Ir5Co4 (space group I4/mmm, no. 139), neutral N at an interstitial site, simulation box of 27 atoms
functional: DFT-PBEsol
remark: not the ground state
density of states within about 0.4 eV of the Fermi level: 1.324 states/eV per atom
spin polarisation near the Fermi level: 3.38 %
net spin moment of the cell: 12.8 μB
largest spin moment on one atom: 1.304 μB